DFT results

Compound & Space group & Functional & Result \\
\hline
orthorhombic Ga$_{2}$RhCa$_{3}$ & Pnma, no. 62 & DFT (r2SCAN) & states at the Fermi level per eV per atom of its element (Ca 3d) 0.34; states at the Fermi level per eV per atom of its element (Rh 4d) 0.46; states at the Fermi level per eV per atom of its element (Ga 4s) 0.035; states at the Fermi level per eV per atom of its element (Ga 4p) 0.87 \\
monoclinic Bi$_{2}$Y$_{6}$AsTe$_{3}$ & C2/m, no. 12 & r²SCAN+rVV10 & states at the Fermi level per eV per atom of its element (Te 5p) 0.067 \\
YMgCuAu & F-43m & DFT (r2SCAN) & states at the Fermi level per eV per atom of its element (Y 4d) 1.14; states at the Fermi level per eV per atom of its element (Cu 3d) 0.10; states at the Fermi level per eV per atom of its element (Au 5d) 0.074 \\
Cu2MnGaTe4 & I-42m & r²SCAN+rVV10 & states at the Fermi level per eV per atom of its element (Cu 3d) 0.33; states at the Fermi level per eV per atom of its element (Mn 3d) 0.15; states at the Fermi level per eV per atom of its element (Ga 4s) 0.009; states at the Fermi level per eV per atom of its element (Ga 4p) 0.046; states at the Fermi level per eV per atom of its element (Te 5s) 0.007; states at the Fermi level per eV per atom of its element (Te 5p) 0.44 \\
orthorhombic Ga$_{3}$IrNb$_{12}$ & Pmmm, no. 47 & DFT (r2SCAN) & states at the Fermi level per eV per atom of its element (Nb 4d) 1.07; states at the Fermi level per eV per atom of its element (Ir 5d) 0.30; states at the Fermi level per eV per atom of its element (Ga 4s) 0.038; states at the Fermi level per eV per atom of its element (Ga 4p) 0.27 \\
Ti6AuAl5 & P2/m & DFT (r2SCAN) & states at the Fermi level per eV per atom of its element (Ti 3d) 0.88; states at the Fermi level per eV per atom of its element (Au 5d) 0.078; states at the Fermi level per eV per atom of its element (Al 3p) 0.13 \\
orthorhombic InZn$_{5}$Sr$_{2}$ & Cmcm, no. 63 & DFT (r2SCAN) & states at the Fermi level per eV per atom of its element (Sr 4d) 0.83; states at the Fermi level per eV per atom of its element (Zn 3d) 0.007; states at the Fermi level per eV per atom of its element (In 5s) 0.027; states at the Fermi level per eV per atom of its element (In 5p) 0.76 \\
tetragonal Al$_{4}$RhLaGe$_{2}$ & P4/mmm, no. 123 & DFT (r2SCAN) & states at the Fermi level per eV per atom of its element (La 5d) 0.39; states at the Fermi level per eV per atom of its element (La 4f) 0.19; states at the Fermi level per eV per atom of its element (Rh 4d) 0.067; states at the Fermi level per eV per atom of its element (Al 3p) 0.19; states at the Fermi level per eV per atom of its element (Ge 4s) 0.019; states at the Fermi level per eV per atom of its element (Ge 4p) 0.19 \\